C<sub>26</sub>H<sub>22</sub>MnN<sub>12</sub> (No. 2) by r2SCAN+rVV10 => effective hole mass along a direction 4 degrees from the crystallographic b axis 34 m_0
MgCa<sub>2</sub>Sb<sub>2</sub> (No. 36) by r2SCAN+rVV10 => hole mass parallel to the c-axis 0.19 m_0, b-axis hole effective mass 0.81 m_0, hole mass along the a-axis 0.99 m_0
monoclinic RbHfSe2F (P2_1/m) by r2SCAN+rVV10 => b-axis hole effective mass 0.16 m_0, hole mass parallel to the c-axis 4.4 m_0
SmAsTe (No. 62) by r2SCAN+rVV10 => hole mass along the a-axis 0.23 m_0, b-axis hole effective mass 0.34 m_0, hole mass parallel to the c-axis 1.1 m_0
NdLa<sub>2</sub>Rb<sub>3</sub>O<sub>6</sub> (No. 12) by DFT (r2SCAN) => valence-band hole effective mass at an angle of 12° to a 2.6 m_0, b-axis hole effective mass 3.4 m_0, hole eff. mass (12° from ab-plane normal) 9.3 m_0
La4Si2O7S3 (I41/amd) by DFT (r2SCAN) => in-plane (ab) hole effective mass 44 m_0, hole mass parallel to the c-axis 15 m_0
HfSiTe<sub>4</sub> (No. 36) by r2SCAN+rVV10 => hole mass parallel to the c-axis 0.39 m_0, b-axis hole effective mass 0.55 m_0, hole mass along the a-axis 0.93 m_0
Gd2ZrO5 (Cmcm) by DFT (r2SCAN) => hole mass parallel to the c-axis 1.4 m_0, hole mass along the a-axis 3.2 m_0, b-axis hole effective mass 4.2 m_0
C<sub>18</sub>H<sub>18</sub>N<sub>4</sub>O<sub>8</sub>S<sub>2</sub>Zn (No. 2) by r2SCAN+rVV10 => effective hole mass along a direction 4 degrees from the crystallographic b axis 2.2 m_0, effective hole mass along a direction tilted 11° from the normal to the b–c plane 18 m_0
C<sub>16</sub>H<sub>15</sub>N<sub>3</sub>O<sub>5</sub> (No. 2) by r2SCAN+rVV10 => hole effective mass at 6° from [1−10] 4.5 m_0, hole effective mass at 6° from [110] 17 m_0
Ba3PbSn2O9 (P-3m1) by DFT (r2SCAN) => in-plane (ab) hole effective mass 2.0 m_0, hole mass parallel to the c-axis 2.1 m_0
PtCuSbSe<sub>3</sub> (No. 19) by DFT (r2SCAN) => b-axis hole effective mass 0.80 m_0, hole mass parallel to the c-axis 0.89 m_0, hole mass along the a-axis 1.1 m_0
C6H12N2S4 (C2/m) by r2SCAN+rVV10 => effective hole mass along a direction tilted 17° from the normal to the b–c plane 1.3 m_0, b-axis hole effective mass 1.6 m_0, hole mass 17° off the c-axis 4.6 m_0
CdCaCl<sub>4</sub> (No. 10) by r2SCAN+rVV10 => hole eff. mass (4° from ab-plane normal) 2.0 m_0, b-axis hole effective mass 6.4 m_0, valence-band hole effective mass at an angle of 4° to a 6.7 m_0
Rb2MnU3O12 (R-3m) by r2SCAN+U => in-plane (ab) hole effective mass 7.8 m_0, hole mass parallel to the c-axis 1.5 m_0
TlHoGeBr6 (P312) by r2SCAN+rVV10 => in-plane (ab) hole effective mass 1.5 m_0, hole mass parallel to the c-axis 2.2 m_0
FeLaBa<sub>2</sub>O<sub>5</sub> (No. 14) by r2SCAN+U => hole effective mass at 20° from [10−1] 2.8 m_0, hole effective mass at 19° from [101] 5.6 m_0, b-axis hole effective mass 12 m_0
FrBiCdCl6 (P312) by r2SCAN+rVV10 => in-plane (ab) hole effective mass 28 m_0, hole mass parallel to the c-axis 20 m_0
Sr2SnSe4 (P21/c) by r2SCAN+rVV10 => hole eff. mass (10° from ab-plane normal) 1.3 m_0, b-axis hole effective mass 1.8 m_0, valence-band hole effective mass at an angle of 10° to a 3.5 m_0
WBa<sub>3</sub>N<sub>4</sub> (No. 31) by DFT (r2SCAN) => b-axis hole effective mass 1.2 m_0, hole mass along the a-axis 1.4 m_0, hole mass parallel to the c-axis 2.5 m_0
CuAcIO<sub>6</sub> (No. 5) by DFT (r2SCAN) => b-axis hole effective mass 4.5 m_0, valence-band hole effective mass at an angle of 14° to a 12 m_0, hole eff. mass (14° from ab-plane normal) 50 m_0
Sn<sub>5</sub>CaTe<sub>6</sub> (No. 12) by r2SCAN+rVV10 => hole eff. mass (4° from ab-plane normal) 0.073 m_0, b-axis hole effective mass 0.13 m_0, valence-band hole effective mass at an angle of 4° to a 0.21 m_0
NbMnF<sub>6</sub> (No. 2) by r2SCAN+U => hole mass 13° off the c-axis 15 m_0, hole effective mass at 37° from the normal to the ac plane 23 m_0
SrRaF<sub>4</sub> (No. 141) by DFT (r2SCAN) => in-plane (ab) hole effective mass 2.9 m_0
Fe<sub>2</sub>CaNaCl<sub>8</sub> (No. 2) by r2SCAN+U+rVV10 => hole mass 2° off the c-axis 14 m_0, effective hole mass along a direction 5 degrees from the crystallographic b axis 47 m_0
RaIrCl6 (C2/c) by r2SCAN+rVV10 => hole effective mass perpendicular to the ab plane 3.8 m_0, hole mass along the a-axis 24 m_0, b-axis hole effective mass 36 m_0
PuThBa<sub>2</sub>S<sub>6</sub> (No. 14) by r2SCAN+rVV10 => b-axis hole effective mass 2.0 m_0, valence-band hole effective mass at an angle of 8° to a 3.5 m_0, hole eff. mass (8° from ab-plane normal) 4.5 m_0
ScSO<sub>4</sub>Cl (No. 129) by DFT (r2SCAN) => in-plane (ab) hole effective mass 5.7 m_0, hole mass parallel to the c-axis 8.8 m_0
Cu<sub>2</sub>S (No. 62) by DFT (r2SCAN) => b-axis hole effective mass 0.46 m_0, hole mass parallel to the c-axis 2.0 m_0, hole mass along the a-axis 6.6 m_0 [observed: Cu2S (P21/c): hole mass 1.7 m_e (approximate, p-type bulk); Cu2S (γ): hole mass 1.7 m_e (300 K)]
MgB<sub>7</sub> (No. 74) by DFT (r2SCAN) => b-axis hole effective mass 0.71 m_0, hole mass along the a-axis 1.1 m_0, hole mass parallel to the c-axis 1.8 m_0
ZrCdLi<sub>2</sub>Se<sub>4</sub> (No. 10) by DFT (r2SCAN) => b-axis hole effective mass 0.27 m_0, hole mass 8° off the c-axis 1.2 m_0, effective hole mass along a direction tilted 8° from the normal to the b–c plane 5.8 m_0
CaAs<sub>2</sub>O<sub>6</sub> (No. 15) by DFT (r2SCAN) => valence-band hole effective mass at an angle of 2° to a 0.90 m_0, hole eff. mass (2° from ab-plane normal) 2.4 m_0